Simulation summary

Q: What does PBEsol give for TiVSi4 in Amm2 (+1.2% biaxial strain in the (010) plane)?
A: The a is 3.595 Å, the b-axis length is 3.423 Å, the unit cell dimension c is 13.17 Å, the theoretical density is 4.328 g cm⁻³, the mean distance to the closest neighbouring atom is 2.476 Å and the minimum first-shell distance around Si is 2.398 Å.

Task: estimate the SevenNet-0 (machine-learned potential) result for monoclinic HfTaGe$_2$Si$_2$ in No. 5.
Answer: Voigt–Reuss–Hill shear modulus 53.66 GPa, E$_{Hill}$ 143.5 GPa, VRH Poisson's ratio 0.337, speed of sound (longitudinal, polycrystalline) 4.776 km s⁻¹, transverse acoustic velocity v$_T$ in polycrystalline form 2.369 km s⁻¹ and θ$_D$ from the mean sound velocity 312.6 K

Task: estimate the rigid-ion Morse (force field) result for rhombohedral MgZn$_5$O$_6$ in No. 146 (remark: without LO-TO splitting).
Answer: ω$_{max}$(Γ) 653 cm^-1

Q: What does LDA give for trigonal ordered HgMn$_2$Se$_{2.5}$Te$_{0.5}$ in No. 156?
A: The magnetization M is 1.66 μB/atom.